First-principles data

With r2SCAN+rVV10, we obtain for Cl5 In1 Sr1 Tl2 [Cmc2₁, #36] a volume per atom of 34 Å³/atom.
With r2SCAN shifted to the HSE06 gap, we obtain for O8 Se2 Sr1 U1 [P-1, #2] a direct absorption edge (α = 1 μm⁻¹) of 3.88 eV, a calculated onset–gap separation (E_onset − E_gap) of 0.11 eV, a direct absorption edge (α = 10 μm⁻¹) of 4.43 eV, a linear absorption coefficient (direct transitions, 589 nm) of 0.00 per μm and an ideal PCE at 0.5 μm absorber thickness (direct transitions only) of 0.1 %.
With r2SCAN, we obtain for Cu8 Ga1 Zn2 [C2/m, #12] a free-carrier plasma energy without interband screening of 8.48 eV, a minimum unscreened plasma energy over polarizations of 8.09 eV, a lowest plasmon excitation energy of 12.16 eV, a Q_LSP (−ε′/ε″) at 633 nm of 5.2, an opaque-surface solar absorptance α_sol of 18 % and a luminous transmittance T_lum for a 10 nm thin film of 52 %.
Calculations on Ca2 Hg1 Sb1 [Amm2, #38] with r2SCAN+rVV10 yield a PDOS(E_F) of calcium 3d orbitals per eV per atom of Ca of 0.23, a PDOS(E_F) of mercury 5d orbitals per eV per atom of Hg of 0.007, a PDOS(E_F) of antimony 5s orbitals per eV per atom of Sb of 0.010 and a PDOS(E_F) of antimony 5p orbitals per eV per atom of Sb of 0.039.